Simulation summary

At the LDA level, Al$_{3}$Ag$_{4}$ in R3m (remark: doubtful) shows a density of states within about 0.4 eV of the Fermi energy of 0.263 states/eV per atom.
According to r²SCAN, hexagonal lanthanum tribromide(0001) surface in P6$_{3}$/m (20.0 Å film) has an ionization potential of 6.83 eV.
At the r2SCAN+rVV10 level, Zn$_{2}$Co$_{3}$Nb$_{2}$(0001) surface in R-3m (12.6 Å film) shows a magnetic moment per atom of 0.15 μ_B/atom.
At the PET-OMat-S (machine-learned potential) level, the (010) surface of Zr5FePt2 in Pbam (10.3 Å film) shows a surface formation energy of 1.45 J/m².
At the r²SCAN level, As incorporated on the N sublattice (As$_{\mathrm{N}}$) (site 4 of 5) in V$_{2}$Nb$_{4}$CN$_{5}$ in P3m1 (1 in 20) shows an a of 2.961 Å, a lattice parameter c of 16.37 Å, a mean dopant–neighbour distance over the 7 closest atoms of 2.396 Å and a ΔV/V (per-atom volumes) of 2.931 %.
At the r2SCAN+SOC level, AuSrP in Immm (remark: doubtful) shows a density of states within about 0.4 eV of the Fermi energy of 0.097 states/eV per atom.
At the r2SCAN+SOC level, a neutral Al antisite on the Yb site (Al$_{\mathrm{Yb}}$) in Al$_{2}$Ga$_{2}$Yb in I4/mmm (25-atom cell) shows a density of states within about 0.4 eV of the Fermi energy of 1.431 states/eV per atom.
At the HSE06 level, a neutral N vacancy (next to 4 Nb and 2 Ti) in Ti2NbCN2 in I4mm (54-atom cell) shows a density of states within about 0.4 eV of the Fermi energy of 0.277 states/eV per atom.
According to HSE06, Al incorporated on the Ga sublattice (Al$_{\mathrm{Ga}}$) (site 1 of 3) in Ga$_{3}$In$_{5}$P$_{8}$ in R3m (11.1% Al) has a calculated widest DOS gap near the Fermi level E$_{F}$ of 1.456 eV and a calculated HOMO-LUMO gap of 1.456 eV.
At the WC level, V$_{8}$Ta$_{3}$Zr in P3m1 shows a density of states within about 0.4 eV of the Fermi energy of 1.181 states/eV per atom.
At the PET-OMat-S (machine-learned potential) level, VNbO4 in C2/m shows a V/N of 13.5 A^3/atom.
At the r²SCAN level, Rb2AgBiCl6 in I4/m shows a CBM effective mass of 0.51 mₑ.
According to PBEsol, W incorporated on the Ru sublattice (W$_{\mathrm{Ru}}$) in Al$_{3}$Ru$_{2}$ in I4/mmm (1 in 10) has a density of states within about 0.4 eV of the Fermi energy of 0.321 states/eV per atom.
At the PBEsol level, InIrY$_{2}$ in P4/mmm shows a density of states within about 0.4 eV of the Fermi energy of 0.584 states/eV per atom.
According to optPBE-vdW, AuPd$_{26}$Nb$_{9}$ in I4/mmm has a density of states within about 0.4 eV of the Fermi energy of 0.530 states/eV per atom.
According to PBEsol, RhLaBN in P4/nmm has a lowest optical-branch frequency at the BZ center (negative for an imaginary mode) of 110.2 cm⁻¹.
At the PBEsol level, the (100) surface of HfRuSi in Pnma (12.7 Å film) shows a density of states within about 0.2 eV of the Fermi energy of 0.680 states/eV per atom.
According to OFR2, Ni substituting for Pd (next to 3 Ag, 6 Pd and 5 Sc) in Sc3Pd4Ag in R-3m (1 in 16) has a density of states within about 0.4 eV of the Fermi energy of 0.591 states/eV per atom.
At the PET-OMat-S (machine-learned potential) level, the (001) surface of HfTa5W6 in Immm (13.7 Å film) shows a surface formation energy of 2.78 J/m².
At the r2SCAN+rVV10 level, WTe2 in P-6m2 shows an a of 3.537 Å, a lattice parameter c of 22.06 Å, a density of 9.150 g/cm^3, an avg. NN distance r$_{NN}$ of 2.722 Å and a mean spacing of neighbouring layers of 7.353 Å. Experiment gives WTe2 (Pmn21) a density of 9.43 g/cm³.
According to SG4, the (110) surface of Zr4AuAg in P4/mmm (9.2 Å film) has a density of states within about 0.2 eV of the Fermi energy of 1.429 states/eV per atom.
At the PBEsol level, Co$_{3}$Ir(11-20) surface in P-6m2 (3.9 Å film) shows a magnetic moment per atom of 1.40 μ_B/atom.
At the PBEsol level, Al incorporated on the B sublattice (Al$_{\mathrm{B}}$) in Mo$_{2}$TaB$_{2}$ in P4/mbm (1 in 12) shows a substitution energy E$_{sub}$ of 1.98 eV.
At the r2SCAN+D3(BJ) level, a sheet of Hf2TaS4Se2 in C2/m (2 layers) shows a density of states within about 0.2 eV of the Fermi energy of 0.332 states/eV per atom.
At the PET-OMat-S+D3(BJ) (machine-learned potential) level, a freestanding sheet of Bi$_{2}$MgTe$_{4}$ in R-3m (1 layer) shows a heat of formation of -0.34 eV atom⁻¹.
According to WC, ZnCd$_{2}$SeTe$_{2}$(010) surface in Cmc2$_{1}$ (11.4 Å film) has an ionization potential of 5.47 eV.
According to r²SCAN, lithium azide in R-3m has an a of 3.234 Å, a lattice parameter c of 14.30 Å, a density of 1.883 g/cm^3, an avg. NN distance r$_{NN}$ of 1.439 Å and a shortest interatomic distance of 1.178 Å. Experimentally, LiN3 (C2/m) has a density of 1.83 g/cm³ (298 K).
According to HSE06, the (100) surface of NiAu in P4/nmm (11.3 Å film) (remark: doubtful: the cells may be in different spin or electronic states, so their differences needn't come from the stated change) has a magnetic moment per atom of 0.45 μ_B/atom.
At the PBEsol level, a neutral Hf vacancy (V$_{\mathrm{Hf}}$) (next to 3 S and 3 Se) in a sheet of Hf$_{2}$S$_{3}$Se (36-atom cell) (remark: doubtful: the moment doesn't fit the electron count, so bands are partly filled on this k-mesh) shows a net spin magnetisation per cell of 1.499 μ_B and a maximum local spin moment of 0.507 μ_B.
At the PBEsol level, the (110) surface of Co3Cu in P4/mmm (7.0 Å film) shows a density of states within about 0.2 eV of the Fermi energy of 1.163 states/eV per atom, a near-E$_{F}$ spin polarization of -73.06 % and a maximum local spin moment of 1.835 μ_B.
According to r²SCAN, a neutral Sn vacancy (V$_{\mathrm{Sn}}$) (site 1 of 2) in SnGe$_{3}$ in C2 (36-atom cell, Sn-rich) has a defect formation energy of 2.90 eV.
At the HSE06 level, Bi substituting for Al (site 1 of 2) in D022 TaAl3 in I4/mmm (1 in 27) shows a substitution energy E$_{sub}$ of 3.70 eV.